First-principles data

r2SCAN gives Mg3In4Bi (space group C2/m) a density of states at the Fermi level of 0.43 per eV per atom.
r2SCAN gives orthorhombic ScPt$_2$Al intermetallic (space group No. 47) a density of states at the Fermi level of 0.33 per eV per atom.